ZrTaSiGe3 (#25), 2 + 2 superlattice
functional: r²SCAN
mean interatomic distance between zirconium and its 10 nearest neighbouring atoms: 2.932 Å

HfZrTi2Ge8 (#25), 2 + 2 superlattice
functional: r²SCAN
mean interatomic distance between zirconium and its 10 nearest neighbouring atoms: 2.886 Å